Computed values

When the etch step (*O)Si(OH)3 + H2O(g) → *OH + Si(OH)4(g) (H2O breaking the last Si-O back bond, with a neighbouring group of the surface as the proton's relay; once the site has reacted with 2 H2O) on amorphous Si2N2O with 1.7 NH2, 3.4 OH and 3.4 NH per nm² (at the Si that starts bonded to O at 1.62, O at 1.63, O at 1.63 and O at 1.68 Å, whose 1.68 Å bond breaks, 1.18 nm² cell) is calculated with HSE06-D3(BJ)//r²SCAN+rVV10 (remark: r2SCAN+rVV10 missed its lab check on barriers; a barrierless path may exist; a higher saddle may lie on the way; its edge-sharing tetrahedra may be unusually reactive; one patch of a glass that a learned potential made; one site of one small amorphous model; the saddle covers only a later part of the step; the surface is metastable, as it has a lower form), the reaction barrier measured from the adsorbed initial state is 0.89 eV and the transition-state energy minus the sum of the isolated reactant energies is 0.22 eV. We ran HSE06 on r²SCAN geometries on an O atom (bonded to 3 Ga; 2.91 Å from the defect) at interstitial H (charge -1; as a hydroxyl; nearest metals Ga at 2.3 Å, Ga at 2.6 Å, In at 2.6 Å, Ga at 2.7 Å and In at 2.7 Å) in amorphous In-Ga-O with In:Ga = 1:1 (remark: such values missed their lab check; a learned potential made the glass; metals trap two of the electrons, and in HSE06 such forms are almost never as stable as charge +1; includes a lasting rearrangement of the glass) and found that its nuclear quadrupole coupling constant C_Q of ¹⁷O is 5.75 MHz.